First-principles data

formula & space group & case & theory & MLIP migration barrier of interstitial Cu along the lowest-energy path [eV] \\
\hline
α-V$_{2}$Mg$_{2}$O$_{7}$ & - & ion: Cu, by: interstitial, directions: 1 & a learned potential (on structures that it relaxed and DFT didn't) & 1.13 \\
Al$_{16}$Gd$_{12}$Si$_{3}$O$_{48}$ & R3, No. 146 & ion: Cu, by: interstitial, directions: 1 & a learned potential (on structures that it relaxed and DFT didn't) & 4.44 \\
VSc$_{2}$O$_{4}$ & P$\bar{1}$, No. 2 & ion: Cu, by: interstitial, directions: 1 & a learned potential (on structures that it relaxed and DFT didn't) & 1.52 \\
CdSb$_{2}$O$_{6}$ & P4$_{2}$/mnm, No. 136 & ion: Cu, by: interstitial, directions: 1 & a learned potential (on structures that it relaxed and DFT didn't) & 0.83 \\
Ti$_{7}$Gd$_{8}$O$_{24}$ & P$\bar{1}$, No. 2 & ion: Cu, by: interstitial, directions: 1 & a learned potential (on structures that it relaxed and DFT didn't) & 3.66 \\
pyrochlore Sc2Si2O7 & Fd-3m & ion: Cu, by: interstitial, directions: 1 & a learned potential (on structures that it relaxed and DFT didn't) & 2.22 \\
NiSnO3 & R-3 & ion: Cu, by: interstitial, directions: 1 & a learned potential (on structures that it relaxed and DFT didn't) & 1.77 \\
Ca2Bi2Mg2O9 & P-3c1 & ion: Cu, by: interstitial, directions: 1 & a learned potential (on structures that it relaxed and DFT didn't) & 0.86 \\